Formula; Symmetry; Method; Result
RaSr4Ti5O15; P4/mmm; r²SCAN; "electron mass (in the ab plane) 0.69 m_e; electron mass (along c) 0.82 m_e"
BaFe2Nb2(PO4)6; R3; r2SCAN+U shifted to the HSE06 gap; "refractive index at 589 nm (across c) 1.83; refractive index at 589 nm (along c) 1.86"